crystal & symmetry & case & theory & remark & specific surface energy [J m⁻²] \\
\hline
CaBe2As2 & P-3m1 & (0001) surface & DFT-r2SCAN & - & 0.56 \\
TiVGeC(101̄1) slab & P3̄m1 & - & DFT-r2SCAN & - & 2.10 \\
lanthanum gallium bismuth antimonide (LaGaBiSb) & C222₁ & (131) surface plane & r2SCAN+rVV10 & - & 0.76 \\
Ti₄CN(111) slab & P2₁/c & - & DFT-r2SCAN & - & 2.79 \\
Sn2Sb2Se5 & Pnma & (301) surface & DFT-r2SCAN & may be polar & 0.16 \\
Tm-Hg compound Tm₂Hg & Pnma & (102) surface plane & r2SCAN+rVV10 & - & 1.55 \\
Y₂O₂Se(001) slab & I4/mmm & - & r2SCAN+rVV10 & - & 1.11 \\
AgGe₂Te₃(010) slab & Immm & - & r2SCAN+rVV10 & - & 0.42 \\
Er-Cd-Ga compound ErCdGa & P6̄2m & (213̄1) surface plane & DFT-r2SCAN & - & 1.30 \\
calcium titanium oxide (Ca₃Ti₂O₇) & Cmcm & (001) surface plane & DFT-r2SCAN & - & 1.10 \\
YBi3O6 & R-3 & (11-20) surface & DFT-r2SCAN & - & 0.32 \\
indium bismuth phosphide (In₂BiP) & I4̄2d & (001) surface plane & r2SCAN+rVV10 & - & 0.69 \\
A15 V₃As(321) slab & Pm3̄n & - & DFT-r2SCAN & - & 2.43 \\
BaTh2S5 & P21/c & (102) surface & r2SCAN+rVV10 & - & 0.83 \\
LiLaNdSbO6 & P-1 & (-112) surface & DFT-r2SCAN & - & 1.17 \\
Ti-V-Cr compound TiV₂Cr & Immm & (013) surface plane & DFT-r2SCAN & - & 2.11 \\
Si3C & P-4m2 & (101) surface & DFT-r2SCAN & - & 0.76 \\
Ag₂ZnSiTe₃S(001) slab & Cm & - & DFT-r2SCAN & - & 0.33 \\
Ca2AgTaO6 & P21/m & (010) surface & DFT-r2SCAN & - & 1.17 \\
Sc₃SeS₂(101̄0) slab & P6₃/mmc & - & DFT-r2SCAN & - & 0.79 \\
Ti-Ta-W compound TiTa₆W₅ & Immm & (100) surface plane & DFT-r2SCAN & - & 2.92 \\
CuHg2InS4 & I-42m & (102) surface & DFT-r2SCAN & - & 0.39 \\
Ta4Co2C & Fd-3m & (100) surface & DFT-r2SCAN & - & 3.37 \\
CrTeBr & Pmmn & (013) surface & r2SCAN+rVV10 & - & 0.27 \\